First-principles data

When a PdCoO₂ (011̄2)/SiC (110) [F4̄3m] stack is calculated with r²SCAN+rVV10, the minimum atom–atom distance between film and substrate is 1.70 angstrom and the interfacial dipole is -0.13 eV. We ran r²SCAN+rVV10 on a CoGa₃ (100)/AlAs (100) stack and found that its minimum atom–atom distance between film and substrate is 2.33 angstrom and its interfacial dipole is -0.30 eV. When Fm-3m TaC(100) on I-42m Zr3GeO8(001) is calculated with r²SCAN+rVV10, the minimum atom–atom distance between film and substrate is 2.10 angstrom and the interfacial dipole is -0.78 eV. When P4/mmm TiAl(110) on P-3m1 La2O2Se(01-11) is calculated with r²SCAN+rVV10, the minimum atom–atom distance between film and substrate is 1.95 angstrom and the interfacial dipole is 1.48 eV.